| Formula | Space group | Case | Theory | Largest atomic spin magnetic moment [Bohr magnetons] | Average in-plane stress (tensile positive) [GPa] |
|---|---|---|---|---|---|
| VAl₃O₆ | R3 | +2% biaxial (0001) strain at constant perpendicular cell length | DFT-PBE | 1.836 | 10.38 |